Al1 Hf4 P1(100) [#97], 9.8 Å thick by DFT-r2SCAN -> electronic density of states near the Fermi level (within about 0.2 eV) 0.581 states/eV per atom
C2 P2 Ti1 V3(11-20) [#156], 6.1 Å thick by DFT-r2SCAN -> electronic density of states near the Fermi level (within about 0.2 eV) 0.634 states/eV per atom
Ba1 P2 Zr1(11-20) [#166], 5.9 Å thick by vdW-DF-cx -> electronic density of states near the Fermi level (within about 0.2 eV) 0.607 states/eV per atom
TiTa4W5 [P4/mmm] by SG4 -> electronic density of states near the Fermi level (within about 0.2 eV) 0.922 states/eV per atom
Co1 Cu2 Ru1(110) [#123], 7.1 Å thick by DFT-HSE06 -> electronic density of states near the Fermi level (within about 0.2 eV) 0.340 states/eV per atom, spin polarization near the Fermi level -37.14 %, largest atomic spin magnetic moment 2.235 μB
Hf3 N2(10-11) [#167], 4.6 Å thick by DFT-r2SCAN -> electronic density of states near the Fermi level (within about 0.2 eV) 0.415 states/eV per atom
Ni2 Sb1 Sn1, (010)-oriented film, ~10 Å thick, indexed on the ordered crystal's axes, outermost Sn replaced by In by DFT (LDA) -> electronic density of states near the Fermi level (within about 0.2 eV) 0.491 states/eV per atom
Ir2 Ni1, (001)-oriented film, parent-cubic {110} orientation, thickness of about 12 Å, with replacement of the outermost iridium by palladium by DFT-r2SCAN -> electronic density of states near the Fermi level (within about 0.2 eV) 1.272 states/eV per atom
Au2 Ga4 Sc3(001) [#12], 7.3 Å thick by DFT-r2SCAN -> electronic density of states near the Fermi level (within about 0.2 eV) 0.499 states/eV per atom
Sc4 Se1 Te4(110) [#12], 11.3 Å thick by DFT (LDA) -> electronic density of states near the Fermi level (within about 0.2 eV) 0.582 states/eV per atom
Ga1 N1 Sr1(100) [#129], 13.2 Å thick by DFT-PBEsol -> electronic density of states near the Fermi level (within about 0.2 eV) 0.147 states/eV per atom
Al4 Ir1 Ni2 Rh1, (11-20)-oriented film, t_film ≈ 8 Å, surface ∥ parent {110}_cubic by DFT-PBEsol -> electronic density of states near the Fermi level (within about 0.2 eV) 0.413 states/eV per atom
C1 N2 Zr6(10-10) [#162], 9.8 Å thick by DFT-PBEsol -> electronic density of states near the Fermi level (within about 0.2 eV) 0.962 states/eV per atom
MgNi2In4 [R-3m] by WC -> electronic density of states near the Fermi level (within about 0.2 eV) 0.472 states/eV per atom
Pt5 Ta4 Zn1(101) [#123], 11.1 Å thick by r2SCAN+SOC -> electronic density of states near the Fermi level (within about 0.2 eV) 0.611 states/eV per atom
Al5 Ni4 Rh1(110) [#123], 6.1 Å thick by DFT-r2SCAN -> electronic density of states near the Fermi level (within about 0.2 eV) 0.485 states/eV per atom